1. GaAs (110) face with all top gallium sites singly occupied by OH and all top arsenic sites singly occupied by hydrogen, surface As atom (bonded to H and 3 Ga; 1.6 Å below the surface's top heavy atom; one of 6 alike): r2SCAN ΔSCF on r2SCAN+rVV10 geometries (remark: its lab check passed, but had no case like this; the surface is metastable, as it has a lower form; its calibration, in a metal, may not carry over) As 3d5/2 CEBE (vs. vacuum, calibrated to one measured line) 46.33 eV